Simulation summary

We ran HSE06 on tetragonal barium tritelluride (#113) and found that its computed VBM–CBM gap is 1.5 eV.

We ran HSE06 on rhombohedral Mg₂Ni₃Si (#166) and found that its computed VBM–CBM gap is 0.0 eV.

When orthorhombic La₂InGaSe₅ (#36) is calculated with HSE06, the computed VBM–CBM gap is 0.9 eV.

We ran HSE06 on 1T-VSeS (P3m1) and found that its computed VBM–CBM gap is 0.1 eV.

We ran HSE06 on tetragonal Tl₂ZnGeSe₄ (#121) and found that its computed VBM–CBM gap is 0.9 eV.

We ran HSE06 on tetragonal Ca₈P₅H (#82) and found that its computed VBM–CBM gap is 2.2 eV.

When monoclinic CoB₂S₄O₁₆ (#14) is calculated with HSE06, the computed VBM–CBM gap is 5.1 eV.

When α-SrGe(PO₄)₂ is calculated with HSE06, the computed VBM–CBM gap is 6.5 eV.